First-principles data

zinc blende indium phosphide, Ga at the P position (Ga<sub>P</sub>), net spin 3 μB at charge +1 and 2 μB at charge 0 | r²SCAN (remark: the same atoms are lower as another defect; the spin is unsure) | mass-weighted displacement ΔQ between charge states +1 and 0: 2.99 amu^½ Å | maximum displacement of any atom between the q = +1 and q = 0 geometries: 0.11 Å
monoclinic gallium oxide, N at the O position (N<sub>O</sub>), on the O site with 3 Ga neighbours at a mean 1.87 Å, net spin 1 μB at charge 0 and 0 μB at charge -1, in a metastable form at charge -1 | r²SCAN | mass-weighted displacement ΔQ between charge states 0 and -1: 1.91 amu^½ Å | maximum displacement of any atom between the q = 0 and q = -1 geometries: 0.20 Å
β-silicon nitride, As at the N position (As<sub>N</sub>), on the N site with 3 Si neighbours at a mean 1.74 Å, net spin 1 μB at charge +1 and 0 μB at charge 0, in a metastable form at charge +1 | DD-r2SCAN (remark: one charge is never the lowest (negative U)) | mass-weighted displacement ΔQ between charge states +1 and 0: 2.90 amu^½ Å | maximum displacement of any atom between the q = +1 and q = 0 geometries: 0.44 Å
zinc blende SiGe, Ge monovacancy (V<sub>Ge</sub>), an ordered alloy, net spin 2 μB at charge -2 and 1 μB at charge -3 | HISS (remark: the same atoms are lower as another defect; the spin is unsure; it has rearranged away from the named sites) | mass-weighted displacement ΔQ between charge states -2 and -3: 12.21 amu^½ Å | maximum displacement of any atom between the q = -2 and q = -3 geometries: 1.99 Å
monoclinic HfO2 (P21/c), Sn on Hf's site, net spin 1 μB at charge +1 and 0 μB at charge 0 | HSE06 | mass-weighted displacement ΔQ between charge states +1 and 0: 3.10 amu^½ Å | maximum displacement of any atom between the q = +1 and q = 0 geometries: 0.15 Å
diamond cubic silicon (Fd-3m), Re in an interstitial position (Re<sub>i</sub>), net spin 1 μB at charge 0 and 2 μB at charge -1 | DD-r2SCAN (remark: the spin is unsure) | mass-weighted displacement ΔQ between charge states 0 and -1: 0.45 amu^½ Å | maximum displacement of any atom between the q = 0 and q = -1 geometries: 0.02 Å
α-quartz SiO2 (P3221), interstitial Li, net spin 1 μB at charge 0 and 0 μB at charge -1 | r²SCAN (remark: one charge is never the lowest (negative U)) | mass-weighted displacement ΔQ between charge states 0 and -1: 11.45 amu^½ Å | maximum displacement of any atom between the q = 0 and q = -1 geometries: 1.47 Å
wurtzite gallium nitride (P6<sub>3</sub>mc), Pt in an interstitial position (Pt<sub>i</sub>), net spin 0 μB at charge +4 and 1 μB at charge +3 | HSE06 (remark: one charge is never the lowest (negative U)) | mass-weighted displacement ΔQ between charge states +4 and +3: 2.43 amu^½ Å | maximum displacement of any atom between the q = +4 and q = +3 geometries: 0.22 Å